Simulation summary

formula & space group & case & measured & functional & result \\
\hline
Ta3Mo4 & R3m & - & - & DFT-r2SCAN & lattice constant a 4.528 Å; lattice constant c 19.59 Å; density 13.27 g/cm³; mean distance to the nearest neighbour 2.741 Å \\
Sr2BiI & R-3m & - & - & DFT-r2SCAN & lattice constant a 4.919 Å; lattice constant c 23.69 Å; density 5.130 g/cm³; mean distance to the nearest neighbour 3.385 Å \\
Tl2VSCl5 & I4mm & - & - & DFT-HSE06 & lattice constant a 6.886 Å; lattice constant c 10.13 Å; density 4.624 g/cm³; mean distance to the nearest neighbour 2.522 Å; shortest distance from Cl to its first shell of neighbours 2.295 Å; longest distance from Cl to its first shell of neighbours 2.556 Å \\
C6H5NO2 & P-1 & under 0.5 GPa pressure & - & HSE06+D3 & lattice constant a 6.244 Å; lattice constant b 7.047 Å; density 1.583 g/cm³; mean distance to the nearest neighbour 1.138 Å; shortest distance from C to its first shell of neighbours 1.078 Å; longest distance from C to its first shell of neighbours 1.494 Å \\
Rb2Na3Br5 & C2/m & -0.5% uniaxial strain along [001] & - & DFT-r2SCAN & lattice constant a 15.71 Å; lattice constant b 4.503 Å; lattice constant c 11.19 Å; density 3.272 g/cm³; mean distance to the nearest neighbour 2.997 Å; shortest distance from Na to its first shell of neighbours 2.840 Å \\
NpNi2Si2 & I4/mmm & - & a = 3.935, c = 9.466 Å (ThCr2Si2 type) & DFT-PBEsol & lattice constant a 3.865 Å; lattice constant c 9.605 Å; density 9.503 g/cm³; mean distance to the nearest neighbour 2.423 Å \\
Hf4Pt4Zn3Cd & P-1 & (010) in-plane biaxial strain of +1.2% & - & DFT-r2SCAN & lattice constant a 5.024 Å; lattice constant b 6.865 Å; lattice constant c 6.999 Å; density 14.15 g/cm³; mean distance to the nearest neighbour 2.682 Å; shortest distance from Zn to its first shell of neighbours 2.602 Å \\
Pd6CuAuIn2 & P-1 & -0.8% biaxial strain in the (001) plane & - & DFT-r2SCAN & lattice constant a 4.687 Å; lattice constant b 7.576 Å; lattice constant c 9.521 Å; density 11.99 g/cm³; mean distance to the nearest neighbour 2.705 Å; shortest distance from Cu to its first shell of neighbours 2.673 Å \\